Calculations on SrCo2Ga5 (Immm) with HSE12s yield a density of states within about 0.2 eV of the Fermi level of 0.427 states/eV per atom.

Calculations on Ti2ZrN3 (I4/mmm) (uniaxial ε_[110] = -2.25%, ε⊥ = 0) with HSE06 hybrid DFT yield a density of states within about 0.2 eV of the Fermi level of 0.281 states/eV per atom.

With v2-sregTM, we obtain for Pd2Pt2Co (I4/mmm) (P = 15 GPa) a density of states within about 0.2 eV of the Fermi level of 1.160 states/eV per atom, a spin polarisation near the Fermi level of -18.77 % and a largest spin moment on one atom of 1.983 μB.

Calculations on Al5Pt (P-3m1) with rev-vdW-DF2 yield a density of states within about 0.2 eV of the Fermi level of 0.390 states/eV per atom.

Calculations on hexagonal Ta2N (P-31m) ((0001) biaxial strain, ε∥ = +1.5%, ε⊥ = 0) with DFT-LDA yield a density of states within about 0.2 eV of the Fermi level of 0.358 states/eV per atom, an energy relative to the unstrained cell of 12.11 meV/atom and a mean in-plane stress, positive in tension of 9.878 GPa.

Calculations on SnAl4C2Se (P-6m2) with optB86b-vdW yield a density of states within about 0.2 eV of the Fermi level of 0.153 states/eV per atom.

With DFT-LDA, we obtain for GaInSc4N2 (P-6m2) a density of states within about 0.2 eV of the Fermi level of 0.523 states/eV per atom.

With r2SCAN meta-GGA, we obtain for W3Zr2Nb3 (Immm) ([100]–[001] shear strain: +2.4%) a density of states within about 0.2 eV of the Fermi level of 0.997 states/eV per atom, an energy relative to the unstrained cell of 1.651 meV/atom and a shear stress of 1.261 GPa.